compound  space group  case  functional  remark  defect formation enthalpy ΔHf [eV]
rhombohedral Ca1 I1 P1 Zn1  R3m  neutral calcium-on-zinc antisite (CaZn), pure-element reservoirs, 28-atom supercell  PW91  doubtful: it includes the strain energy of another functional's geometry  -2.32
Zr6AlSn  Pm-3  neutral Zr vacancy, 32-atom cell, from the pure elements  PET-MAD-S 1.6 (machine-learned potential)  -  2.15
A15 Zr3Au  Pm-3n  neutral Au-on-Zr antisite, 32-atom cell, Zr-rich  PET-OMat-S (machine-learned potential)  -  1.24
hexagonal zinc telluride (ZnTe)  P6₃mc  neutral tellurium self-interstitial (Teᵢ), 36-atom cell, Te-rich growth conditions  PET-OMAD-S (machine-learned potential)  doubtful  2.33
trigonal Cd2 Hg1 Se1 Te2  P3m1  neutral mercury-on-selenium antisite (HgSe), pure-element reservoirs, 24-atom supercell  DFT (PBE)  -  2.39
monoclinic indium gallium aluminum nitride (InGa₂Al₃N₆)  Cm  neutral aluminum monovacancy (VAl) (site 2 of 3), pure-element reservoirs, 36-atom supercell  DFT (r2SCAN)  -  9.31
SbSeI  P21/c  neutral Se-on-I antisite, 36-atom cell, from the pure elements  SevenNet-l3i5+D3(BJ) (machine-learned potential)  -  0.96
B3 BeSe  -  neutral selenium self-interstitial (Seᵢ), 54-atom cell, Se-rich growth conditions  DFT (PBEsol)  -  4.22